Computed values

D022 Pd$_3$V [I4/mmm, #139], Mo substituting for vanadium, 20% Mo by MN15-L (remark: doubtful) -> near-Fermi-level density of states (DOS, window half-width ≈ 0.4 eV) 0.811 states/eV per atom, spin polarization ratio near the Fermi energy 39.75 %, total magnetic moment per cell 7.04 μB, maximum atom-resolved spin moment 2.221 μB
Co$_5$IrPd$_6$ [P3m1, #156], middle pair by r2SCAN+rVV10 -> near-Fermi-level density of states (DOS, window half-width ≈ 0.4 eV) 0.816 states/eV per atom, spin polarization ratio near the Fermi energy -58.29 %, total magnetic moment per cell 26.25 μB, maximum atom-resolved spin moment 2.209 μB
Sr4GaSi3 [Pmm2], As substituting for Si (site 1 of 3), 1 in 12 by DFT (PBEsol) -> ΔE$_{sub}$ -0.71 eV
Cd$_5$MgSeTe$_5$ [Pm, #6], neutral Cd vacancy (site 3 of 5), 24-atom cell by DFT (PBEsol) -> average outward displacement of the defect's nearest neighbors -0.253 angstrom, largest displacement magnitude among host-lattice atoms 0.295 angstrom